DFT results

| Formula | Symmetry | Case | Functional | Remark | Result | experiment |
|---|---|---|---|---|---|---|
| orthorhombic RuVBa2O6 | Fmmm | - | PBE+U | - | largest spin moment on one atom 1.080 μB | - |
| tetragonal ZnCoTe2 | P-4m2 | ε_biax = -1.5% in the (001) plane | r2SCAN | - | largest spin moment on one atom 2.053 μB | - |
| hexagonal Gd2O3 | P-3m1 | - | PBE | - | largest spin moment on one atom 6.882 μB | - |
| tetragonal FeNi2Rb5O6 | I-42d | - | r2SCAN | - | largest spin moment on one atom 3.780 μB | - |
| tetragonal TlNi3O4 | I4/m | - | PBE+U | - | largest spin moment on one atom 1.710 μB | - |
| monoclinic V3TlO8 | P21/m | - | PBE+U | - | largest spin moment on one atom 0.000 μB | - |
| AgCuCr2O4 | C2/m | - | WC+U | - | largest spin moment on one atom 2.683 μB | - |
| hexagonal Cr2VBa3O9 | P63/mmc | - | r2SCAN | - | largest spin moment on one atom 2.470 μB | - |
| Ni3GeO5 | P4/nmm | - | PBE+U | - | largest spin moment on one atom 1.790 μB | - |
| AgFeF4 | Cmmm | -1.5% uniaxial strain along [100], other dimensions held | PBE+U | - | largest spin moment on one atom 4.273 μB; energy relative to the unstrained cell 1.340 meV/atom; uniaxial stress, positive in tension -2.060 GPa | - |
| orthorhombic In2AuCo | Cmmm | - | r2SCAN+rVV10 | doubtful | largest spin moment on one atom 1.720 μB | - |
| trigonal MnHgSSe | P3m1 | - | WC | not the ground state | largest spin moment on one atom 4.484 μB | - |
| orthorhombic Zn4LaCe | Imm2 | ε_biax = -0.75% in the (001) plane | PBEsol | - | largest spin moment on one atom 0.315 μB; energy relative to the unstrained cell 0.644 meV/atom; mean in-plane stress, positive in tension -0.569 GPa | - |
| orthorhombic Fe2BaP2I2 | Immm | magnetic moments reversed on every other (100) plane | PBEsol | - | largest spin moment on one atom 1.844 μB; energy relative to the ferromagnetic start 15.37 meV per Fe atom | - |
| V4TlO8 | P1 | - | PBE+U | - | largest spin moment on one atom 1.840 μB | - |
| weberite-type AlNiNa2F7 | - | [100], [001] shear strain component = +1.2% | PBEsol | - | largest spin moment on one atom 1.649 μB; energy relative to the unstrained cell 0.173 meV/atom; shear stress 0.369 GPa | unstrained AlNiNa2F7 (phase not stated): ordered moment 1.1 μB (for Ni, 4.2 K, neutron diffraction) |
| tetragonal FeZnSe2 | P-4m2 | +2% strain along [001], no Poisson relaxation | rev-vdW-DF2 | - | largest spin moment on one atom 2.844 μB; energy relative to the unstrained cell 0.584 meV/atom; uniaxial stress, positive in tension 0.500 GPa | - |
| monoclinic Al2Mn2SrO7 | C2/c | - | r2SCAN | - | largest spin moment on one atom 3.710 μB | - |
| tetragonal MnSr2O4 | I4/mmm | - | SCAN | - | largest spin moment on one atom 2.648 μB | ordered moment 2.42 μB (K2NiF4 type, for Mn, along c, neutron diffraction) |
| tetragonal CoSr2LiN2 | P42/mnm | magnetic moments reversed on every other (001) plane | LDA | - | largest spin moment on one atom 1.381 μB | - |
| rhombohedral Fe2S3O12 | R-3 | ε_biax = -1% in the (0001) plane | PBEsol | - | largest spin moment on one atom 4.048 μB; energy relative to the unstrained cell 0.809 meV/atom; mean in-plane stress, positive in tension -0.678 GPa | unstrained Fe2S3O12 (monoclinic, P21/c): ordered moment 4.52 μB (for Fe, neutron diffraction) |
| Cs4NiO3 | P-1 | - | PBE+U | - | largest spin moment on one atom 1.600 μB | - |
| monoclinic Mg3B2CrO8 | Pc | - | PBE+U | - | largest spin moment on one atom 2.230 μB | - |
| tetragonal perovskite MnCaO3 | - | - | vdW-DF-cx | - | largest spin moment on one atom 2.496 μB | MnCaO3 (perovskite, Pnma): ordered moment 2.7 μB (for Mn, 97% of Mn as Mn4+) |